KAgO2 (Pmmm) by r2SCAN → volume 16 A^3/atom
ordered Sn0.5Ge0.25Si0.25 (R-3m) by r2SCAN → volume 28 A^3/atom